Calculations on the band of the symmetric C-H stretch of CH3 bonded to O (2 modes per cell) at the reacting site after the step O-H* + Si(nPr)(OMe)3 → O-Si(nPr)(OMe)2* + MeOH on hydroxylated α-cristobalite SiO2(101) (single silanols, 4.9 OH/nm²) (cell covering 1.6 square nanometres) with PBEsol (remark: such values missed their lab check in r2SCAN+rVV10; the product may have lower forms) yield a harmonic freq. (intensity-weighted avg.) of 2939 cm-1.

Calculations on the band of the umbrella of SiH3 bonded to Si (one mode per cell) at the reacting site after the step SiH4(g) → SiH3* + H* (at an adatom and the nearest rest atom (bare Si and bare Si)) on clean Si(111)-2×2 with adatoms (cell covering 1.5 square nanometres) with PBEsol (remark: the product may have lower forms) yield a band position (harmonic approximation) of 799 cm-1.